crystal	space group	theory	remark	theoretical E_g [eV]
RbCaAs	P4/nmm	GW (G₀W₀@r2SCAN)	-	2.58
C5H12ClNO	P21/c	r2SCAN+rVV10	-	6.35
Na2LiCrF6	P21/c	HSE06	-	5.94
HfTiNiRh	F-43m	r2SCAN	-	0.00
C13H17BrCl2N2OPtS	P-1	HSE06	-	4.74
BaPtSn	P213	HSE06	-	0.00
Nd2NiMnO6	P21/c	HSE06	4f levels left out	2.86
LaAgCd	P-6m2	r2SCAN	-	0.00